Simulation summary

Within r²SCAN+rVV10, a wurtzite-phase AlN(0001) layer between two platinum (111) contacts held at the same potential (8 cation planes thick, fcc Pt strained to fit the film, abrupt single-domain model, with 1/3 N removed for each outermost cation at its top interface, polarized toward the top interface) (remark: not checked against measurements) is found to have a bulk ⟨Δz⟩ (mean out-of-plane polar cation–anion offset) of 0.59 Å.

a shorted TiC/PbZr0.5Ti0.5O3/TiC ferroelectric capacitor (tetragonal P4mm film, all layers (001)-oriented) (16 cation planes thick, ending in (Zr,Ti)O2 below and PbO above, ordered alloy, rock-salt TiC strained to fit the film, abrupt single-domain model, polarized toward the top interface) was studied in r²SCAN+rVV10 (remark: not checked against measurements), where its bulk ⟨Δz⟩ (mean out-of-plane polar cation–anion offset) equals 0.42 Å.

a shorted capacitor of polar (Pca21) Hf0.5Zr0.5O2 (001) between O-ended RuO2(100) electrodes (8 cation planes thick, ordered alloy, rutile RuO2 strained to fit the film, abrupt single-domain model, polarization counted from cubic fluorite, with 1/2 O removed and 1/2 N added for each outermost cation at its top interface, polarized away from the top interface) was studied in r²SCAN+rVV10 (remark: not checked against measurements), where its bulk ⟨Δz⟩ (mean out-of-plane polar cation–anion offset) equals 0.29 Å.

Within r²SCAN+rVV10, a shorted capacitor of wurtzite GaN (0001) between VO2-ended SrVO3(001) electrodes (8 cation planes thick, cubic perovskite SrVO3 strained to fit the film, abrupt single-domain model) (remark: not checked against measurements) is found to have a bulk ⟨Δz⟩ (mean out-of-plane polar cation–anion offset) of 0.64 Å.

Within r²SCAN+rVV10, the CoSi2(001)/Pca2_1-Hf0.5Zr0.5O2(001)/CoSi2(001) junction in short circuit with Si termination of both electrodes (8 cation planes thick, ordered alloy, fluorite-type CoSi2 strained to fit the film, abrupt single-domain model, polarization counted from cubic fluorite, with 1/2 O removed for each outermost cation at its top interface, polarized toward the top interface) (remark: not checked against measurements) is found to have a bulk ⟨Δz⟩ (mean out-of-plane polar cation–anion offset) of 0.29 Å.